Simulation summary

Compound	Space group	Case	Method	Remark	Result
hexagonal AlN	P6_3mc, No. 186	cleavage along the (11-22) plane, wurtzite structure, a corrugated cut whose sides interlock by 0.31 Å, with Al outermost on one side and N on the other	r²SCAN	this cut was chosen for its relaxed work, and a flat one may break fewer bonds	rigid decohesion energy at an opening of 0.15 Å 0.231 J m⁻²; rigid decohesion energy at an opening of 0.3 Å 0.809 J m⁻²; rigid decohesion energy at an opening of 0.45 Å 1.591 J m⁻²; rigid decohesion energy at an opening of 0.6 Å 2.470 J m⁻²; rigid decohesion energy at an opening of 0.64 Å 2.711 J m⁻²; rigid decohesion energy at an opening of 0.8 Å 3.663 J m⁻²
hydroxylated monoclinic HfO2(-111), with 2.3 terminal OH and 2.3 bridging OH per nm²	-	C atom (bonded to 3 H and C; one of 2 alike) of intact adsorbed HNEt2, coverage 0.76 per nm²	PBEsol ΔSCF on r²SCAN+rVV10 geometries	not checked against measurements	core-level C 1s binding-energy shift (relative to C bonded to 3 H and C in gaseous HNEt2) -0.93 eV
amorphous In-Ga oxide (In:Ga = 3:1)	-	O atom (bonded to 3 In and 1 Ga; 3.48 Å from the defect) at an O vacancy (charge 0; the missing O was bonded to 3 In; nearest metals In at 1.6 Å, In at 1.8 Å, In at 2.3 Å, Ga at 3.6 Å and In at 3.8 Å)	r²SCAN	such values missed their lab check; a learned potential made the glass	¹⁷O quadrupole coupling C_Q (eQV_zz/h) 2.78 MHz; EFG tensor asymmetry 0.74
Co adatom on pseudomorphic 2 ML Cu/Rh(111)	-	-	RPBE	not checked against measurements; the added element's arrangement is assumed	minimum activation energy for surface diffusion by hopping 0.034 eV; E_a (exchange mechanism, adatom with surface atom) 0.717 eV
Ge(100)-(2×1) with 0.5 ML OH and 0.5 ML H, one of each per dimer, every OH on the same side of the dimer row	-	reaction O-H* + Sn(NMe2)4 → O-Sn(NMe2)3* + HNMe2 (first ligand exchange), 1.28 nm² cell	RPBE//r²SCAN+rVV10	r2SCAN+rVV10 missed its lab check on barriers	activation energy from the adsorbed state 0.22 eV; saddle-point energy relative to the separated reactants 0.77 eV; backward barrier from the adsorbed products 0.28 eV; overall activation energy, largest rise from any state to a later one, with desorption included 0.77 eV
a single Bi adatom at an A step (with a square microfacet) of Ru(0001)	-	-	r²SCAN+rVV10	this method missed its lab check on barriers; the slab's magnetism may be an artefact	activation energy for adatom hopping on the upper terrace 0.147 eV; step-edge diffusion barrier (hopping along the step's foot) 0.486 eV; activation energy for hopping down over the step edge, starting at the upper edge 0.444 eV; ESB for a descending hop (descent transition state relative to terrace transition state) 0.404 eV
aqueous oxidation of the Si-H bond of Si(OSiH3)(SiH3)2-H (a cluster model of silicon's native oxide) by H2O2 with HCl	-	3 further explicit waters, etchant at 1 mol/L, its parts already together, multistep oxidation	ωB97M-V/SMD//B3LYP-D4	this method missed its lab check; the change with temperature is unreliable	overall free-energy barrier ΔG‡ (80 °C, largest climb from the reactants or any earlier minimum) 129.0 kJ mol⁻¹; log10 of the Eyring rate constant per bond (s⁻¹) at 80 °C and 1 M preassociated etchant -6.2
InGaZnO4	-	lattice O atom given an initial recoil energy, layered, Ga/Zn-ordered structure, axes b < a < c, bonded to 1 Ga and 3 In, 182-atom cell at 0 K, kicked about 3° off [-100], 28° from pointing at a bonded neighbour, on a line that passes 1.1 Å from the In atom 2.0 Å ahead, one trajectory after a recoil of 22.6 eV	r²SCAN molecular dynamics	may be off, as a trajectory didn't conserve energy well; may depend on the k-points and the cell's size	potential energy relative to the perfect crystal at 311.6 fs 11.58 eV
single Pd adatom at a type-A step edge (square microfacet) of Os(0001)	-	-	r²SCAN+rVV10	-	minimum Os distance at the step's foot 2.64 Å; Bader partial charge at the base of the step -0.14 e; Hirshfeld spin moment, absolute value, at the step's foot 0.00 Bohr magnetons
migration of the O atom deeper into W at its (110) surface	-	the most weakly bound atom of an adsorbed layer of 5.3 O atoms/nm² (3 per cell), with the others left on the surface, from its most stable site on the surface to that up to 2.15 Å deep	rev-vdW-DF2 + harmonic transition-state theory	not checked against measurements; the saddle leads to a state with another adatom moved	log10 of the rate coefficient in 1/s at 200 °C -30.9; log10 of the rate coefficient in 1/s at 300 °C -23.3; log10 of the rate coefficient in 1/s at 400 °C -17.9
V_O + NH complex near the a-Al2O3/a-In3GaZn2O8 interface	-	0.4 Å into the amorphous In3GaZn2O8 from interface 1	TASK	one site in one model; the glass itself may hold the carrier; the passivant doesn't stay bonded at the defect; includes a wider rearrangement of the stack; an unsure charge correction; the same calculation in HSE06 missed its lab check	+6/+3 trap level above the valence band edge of amorphous In3GaZn2O8 0.20 eV
gas-phase reaction MoCp2 + Si(OH)2(OSiH3)2 → MoH(OSi(OH)(OSiH3)2)Cp2	-	second reactant: a molecular model of a geminal silanol; surface modeled: silica	ωB97X-D3(BJ)	-	298 K reaction entropy at 1 bar -230.6 J/(mol K); ΔZPE of reaction 10.4 kJ mol⁻¹
tetragonal SrTiO3	I4/mcm	Na on Sr's site next to Na on Sr's site, charge -1, spin 1/2, about C1 symmetry, nucleus: Na with 8 O at 2.54 to 2.85 Å, part of the defect, 2.83 Å from the atom with the most spin	PBEsol on HSE06 geometries	this charge is never the stable one; some of the distortion may be the host's own; the isotropic part lacks core polarization	²³Na isotropic hyperfine coupling constant -1.29 MHz; anisotropic ²³Na hyperfine constant b (A∥ = a + 2b) 0.45 MHz
monoclinic Ga2O3	-	substitutional Sr on the Ga site (SrGa), on the Ga site with 6 O neighbours at a mean 2.00 Å, net spin 2 μB at charge +1 and 1 μB at charge 0, in a metastable form at charge 0	HSE	the same atoms are lower as another defect; the host also self-traps holes; such energies were too low in their lab check	Franck-Condon photoionization energy for hole release from charge +1 1.93 eV
gaseous GaEt3	-	name: triethylgallium (TEGa)	binary-encounter-Bethe (BEB) theory on G0W0 levels//ωB97X-D3(BJ)	not checked against measurements	total electron-impact ionization cross section Q_ion(70 eV) 21.9 Å²; total electron-impact ionization cross section Q_ion(100 eV) 21.2 Å²; total electron-impact ionization cross section Q_ion(200 eV) 16.8 Å²; total electron-impact ionization cross section Q_ion(500 eV) 10.1 Å²; total electron-impact ionization cross section Q_ion(1000 eV) 6.18 Å²
non-crystalline In-Zn oxide of metal composition In:Zn = 1:2	-	O atom (neighbours Zn at 1.97 Å (which has 4 O), Zn at 2.01 Å (4 O), In at 2.15 Å (6 O), Zn at 2.20 Å (4 O); 3.18 Å from the defect) at an O vacancy (charge 0; the missing O was bonded to 2 In and 2 Zn; nearest metals In at 1.7 Å, Zn at 2.1 Å, Zn at 2.4 Å, In at 2.6 Å and Zn at 3.2 Å)	r²SCAN with half a core hole	such values missed their lab check; a learned potential made the glass; it may ionize in a larger cell	E_onset(with defect) − E_onset(without defect) for the same atom's O K-edge absorption -0.05 eV; O K-edge XAS centroid shift vs. the same atom in the defect-free structure -0.07 eV